Simulation summary

| Compound | Space group | Theory | Result |
|---|---|---|---|
| La3ScMg | C2/m | r²SCAN | plasma frequency 2.18 eV; rms Fermi velocity 2.44 ×10⁵ m/s; resistivity times mean free path 27.2 ×10⁻¹⁶ Ω m²; lowest plasma frequency 1.85 eV; highest plasma frequency 2.64 eV; resistivity times mean free path along best axis 19.4 ×10⁻¹⁶ Ω m² |
| Cu8Zn2Ga | Immm, No. 71 | r²SCAN | plasma frequency 7.67 eV; rms Fermi velocity 9.58 ×10⁵ m/s; resistivity times mean free path 8.32 ×10⁻¹⁶ Ω m²; lowest plasma frequency 7.40 eV; highest plasma frequency 7.89 eV; resistivity times mean free path along best axis 7.99 ×10⁻¹⁶ Ω m² |
| Mg8Zn2Ga3 | Cmmm | r²SCAN | plasma frequency 4.89 eV; rms Fermi velocity 7.10 ×10⁵ m/s; resistivity times mean free path 15.6 ×10⁻¹⁶ Ω m²; lowest plasma frequency 4.36 eV; highest plasma frequency 5.35 eV; resistivity times mean free path along best axis 13.1 ×10⁻¹⁶ Ω m² |
| CaYIrPd | F-43m, No. 216 | r²SCAN | plasma frequency 1.93 eV; rms Fermi velocity 4.66 ×10⁵ m/s; resistivity times mean free path 64.7 ×10⁻¹⁶ Ω m² |